Simulation summary

1. NbTi3C4 in Pmmm, under biaxial strain of -2.4% in the (001) plane: PET-OMAD-S (machine-learned potential) average volume per atom 10 A^3/atom